CHC on O-precovered Ru(0001) (11.8 O/nm²) (slab cell with a surface area of 1.02 nm²) was studied in rev-vdW-DF2, where its shortest bond from adsorbate C to surface Ru equals 1.92 Å, its C-C bond length within the adsorbate equals 1.33 Å and its C-H bond length within the adsorbate equals 1.09 Å.